Calculated properties

At the DFT (r2SCAN) level, a Ga atom (bonded to 4 O; 3.18 Å from the defect) at interstitial H (charge +1; as a hydroxyl; nearest metals Ga at 2.3 Å, Ga at 2.8 Å, Ga at 2.9 Å, Zn at 2.9 Å and Ga at 3.1 Å) in amorphous Ga-Zn oxide (Ga:Zn = 5:1) (remark: such values missed their lab check; a learned potential made the glass) shows a quadrupole coupling C_Q of ⁷¹Ga of -20.2 MHz and a field-gradient asymmetry η of 0.37.
According to LAK on r²SCAN geometries, a Ga atom (with a share of the trapped electrons; neighbours O at 1.90, 1.91 and 1.96 Å; nearest metal Zn at 2.43 Å; 1.75 Å from the defect) at an O vacancy with one H 3.9 Å away (charge -1; as H on metal; the missing O was bonded to 2 Ga and 1 Zn; the metals nearest to the vacant site are Zn at 1.2 Å, Ga at 1.8 Å, Ga at 2.2 Å, Zn at 3.1 Å and Zn at 3.6 Å) in amorphous In-Ga-Zn oxide (In:Ga:Zn = 1:3:2) (remark: such values missed their lab check; a learned potential made the glass; metals trap two of the electrons, and in HSE06 such forms are almost never as stable as charge +1; includes a lasting rearrangement of the glass) has a quadrupole coupling C_Q of ⁷¹Ga of -30.6 MHz and a field-gradient asymmetry η of 0.44.
According to HSE06 on r²SCAN geometries, a Ga atom (neighbours O at 1.90, 1.94, 1.95, 2.17 and 2.33 Å; H at 1.58 Å; nearest metal Ga at 2.96 Å; 1.58 Å from the defect) at an O vacancy holding one H (charge -1; as H on metal; the missing O was bonded to 4 Ga; nearest metals Ga at 1.4 Å, Ga at 1.8 Å, Ga at 2.3 Å, Ga at 2.5 Å and Ga at 3.3 Å) in amorphous oxide of In and Ga in the atomic ratio 1:5 (remark: such values missed their lab check; a learned potential made the glass; it may ionize in a larger cell; metals trap two of the electrons, and in HSE06 such forms are almost never as stable as charge +1) has a quadrupole coupling C_Q of ⁷¹Ga of -34.1 MHz and a field-gradient asymmetry η of 0.07.
At the DFT (r2SCAN) level, a Ga atom (bonded to 4 O; 3.09 Å from the defect) at interstitial H (charge +1; as a hydroxyl; nearest metals Zn at 2.3 Å, Ga at 2.4 Å, Ga at 2.9 Å, Zn at 3.0 Å and Ga at 3.1 Å) in amorphous oxide of Ga and Zn in the atomic ratio 2:1 (remark: such values missed their lab check; a learned potential made the glass; includes a lasting rearrangement of the glass) shows a quadrupole coupling C_Q of ⁷¹Ga of -12.4 MHz and a field-gradient asymmetry η of 0.24.
At the HSE06 on r²SCAN geometries level, a Ga atom (with a share of the trapped electrons; neighbours O at 1.83, 1.90 and 1.91 Å; nearest metal Ga at 2.48 Å; 1.43 Å from the defect) at an O vacancy (charge 0; the missing O was bonded to 3 Ga; nearest metals Ga at 1.4 Å, Ga at 1.7 Å, Ga at 2.4 Å, Zn at 3.4 Å and Zn at 3.7 Å) in amorphous oxide of Ga and Zn in the atomic ratio 1:2 (remark: such values missed their lab check; a learned potential made the glass; includes a lasting rearrangement of the glass) shows a quadrupole coupling C_Q of ⁷¹Ga of -26.6 MHz and a field-gradient asymmetry η of 0.57.
At the HSE06 on r²SCAN geometries level, a Ga atom (bonded to 4 O; 3.14 Å from the defect) at an O vacancy (charge 0; the missing O was bonded to 1 In and 2 Ga; nearest metals In at 1.7 Å, Ga at 1.8 Å, Ga at 2.8 Å, Ga at 3.1 Å and In at 3.3 Å) in amorphous oxide of In and Ga in the atomic ratio 1:2 (remark: such values missed their lab check; a learned potential made the glass; includes a lasting rearrangement of the glass) shows a quadrupole coupling C_Q of ⁷¹Ga of 13.8 MHz.
According to HSE06 on r²SCAN geometries, a Ga atom (bonded to 4 O; 3.11 Å from the defect) at an O vacancy (charge +2; the missing O was bonded to 1 In, 1 Ga and 1 Zn; nearest metals Ga at 2.1 Å, Zn at 2.1 Å, In at 2.2 Å, Ga at 3.1 Å and Ga at 3.3 Å) in amorphous In-Ga-Zn oxide (In:Ga:Zn = 3:2:1) (remark: such values missed their lab check; a learned potential made the glass) has a quadrupole coupling C_Q of ⁷¹Ga of 17.5 MHz.
According to DFT (r2SCAN), a Ga atom (bonded to 4 O; 2.94 Å from the defect) at an O vacancy (charge +2; the missing O was bonded to 1 Ga and 2 Zn; nearest metals Zn at 2.1 Å, Zn at 2.3 Å, Ga at 2.9 Å, Zn at 3.1 Å and Zn at 3.2 Å) in amorphous 1:1:4 indium-gallium-zinc oxide (remark: such values missed their lab check; a learned potential made the glass) has a quadrupole coupling C_Q of ⁷¹Ga of 28.1 MHz and a field-gradient asymmetry η of 0.70.
At the LAK on r²SCAN geometries level, a Ga atom (bonded to 5 O; 3.49 Å from the defect) at an O vacancy with one H 3.6 Å away (charge -1; as H on metal; the missing O was bonded to 2 In and 1 Zn; the metals nearest to the vacant site are In at 1.6 Å, In at 2.1 Å, In at 2.2 Å, Zn at 2.6 Å and Zn at 3.1 Å) in amorphous In-Ga-Zn oxide (In:Ga:Zn = 3:1:1) (remark: such values missed their lab check; a learned potential made the glass; it may ionize in a larger cell; metals trap two of the electrons, and in HSE06 such forms are almost never as stable as charge +1; the sign means little, as η is near 1) shows a quadrupole coupling C_Q of ⁷¹Ga of 22.8 MHz.
According to HSE06 on r²SCAN geometries, a Ga atom (bonded to 5 O; 3.72 Å from the defect) at an O vacancy with one H 2.3 Å away (charge -1; as H on metal; the missing O was bonded to 3 Ga; the metals nearest to the vacant site are Ga at 1.0 Å, Ga at 1.7 Å, Ga at 3.0 Å, Ga at 3.5 Å and Ga at 3.6 Å) in non-crystalline Ga₂O₃ (remark: such values missed their lab check; a learned potential made the glass; metals trap two of the electrons; includes a lasting rearrangement of the glass; the sign means little, as η is near 1) has a quadrupole coupling C_Q of ⁷¹Ga of -15.1 MHz.
At the DFT (r2SCAN) level, a Ga atom (bonded to 5 O; 3.49 Å from the defect) at an O vacancy with one H 2.9 Å away (charge -1; as H on metal; the missing O was bonded to 3 In; the metals nearest to the vacant site are In at 1.9 Å, In at 1.9 Å, In at 2.0 Å, Zn at 2.9 Å and Ga at 3.5 Å) in a-InGaZnO₄ (cooling rate 3 K/ps) (remark: such values missed their lab check; a learned potential made the glass; metals trap two of the electrons, and in HSE06 such forms are almost never as stable as charge +1; includes a lasting rearrangement of the glass) shows a quadrupole coupling C_Q of ⁷¹Ga of -21.1 MHz and a field-gradient asymmetry η of 0.69.
At the DFT (r2SCAN) level, a Ga atom (bonded to 4 O and 1 H; to 5 O without the defect; 1.70 Å from the defect) at an O vacancy holding two H (charge 0; as two H on metals; the missing O was bonded to 1 In, 2 Ga and 1 Zn; nearest metals Ga at 1.7 Å, Zn at 1.8 Å, In at 2.2 Å, Ga at 3.1 Å and In at 3.7 Å) in amorphous In-Ga-Zn oxide (In:Ga:Zn = 2:1:1) (remark: such values missed their lab check; a learned potential made the glass) shows a quadrupole coupling C_Q of ⁷¹Ga of 33.5 MHz and a field-gradient asymmetry η of 0.45.
At the HSE06 on r²SCAN geometries level, a Ga atom (neighbours O at 1.86, 1.87, 1.88, 2.09 and 2.15 Å; nearest metal Zn at 2.90 Å; 2.61 Å from the defect) at interstitial H (charge +1; as a hydroxyl; nearest metals Ga at 2.4 Å, Zn at 2.6 Å, Zn at 2.6 Å, Ga at 2.6 Å and Zn at 2.7 Å) in amorphous Ga-Zn oxide (Ga:Zn = 1:1) (remark: such values missed their lab check; a learned potential made the glass) shows a quadrupole coupling C_Q of ⁷¹Ga of 20.5 MHz and a field-gradient asymmetry η of 0.14.
According to HSE06 on r²SCAN geometries, a Ga atom (bonded to 4 O at 1.82 to 1.89 Å) in amorphous oxide of In and Ga in the atomic ratio 2:1 (sample 7, generated by quenching, no defect introduced) (remark: such values missed their lab check; a learned potential made the glass) has a quadrupole coupling C_Q of ⁷¹Ga of 14.9 MHz.
According to DFT (r2SCAN), a Ga atom (bonded to 4 O; 3.82 Å from the defect) at an O vacancy holding one H (charge +1; as H on metal; the missing O was bonded to 1 Ga and 3 Zn; nearest metals Zn at 1.9 Å, Ga at 2.0 Å, Zn at 2.0 Å, Zn at 2.4 Å and Zn at 3.1 Å) in amorphous Ga-Zn oxide (Ga:Zn = 1:5) (remark: such values missed their lab check; a learned potential made the glass) has a quadrupole coupling C_Q of ⁷¹Ga of 18.6 MHz and a field-gradient asymmetry η of 0.43.
At the HSE06 on r²SCAN geometries level, a Ga atom (bonded to 4 O; 3.42 Å from the defect) at interstitial H (charge -1; as a hydroxyl; nearest metals Ga at 2.3 Å, Ga at 2.6 Å, In at 2.6 Å, In at 2.9 Å and Ga at 3.1 Å) in amorphous oxide of In and Ga in the atomic ratio 1:1 (remark: such values missed their lab check; a learned potential made the glass; metals trap two of the electrons, and in HSE06 such forms are almost never as stable as charge +1; includes a lasting rearrangement of the glass) shows a quadrupole coupling C_Q of ⁷¹Ga of 12.7 MHz.